DFT results

C4 F4 N4 S1 Se3 Sn4 in Pm | rev-vdW-DF2 | volume 20.4 Å³/atom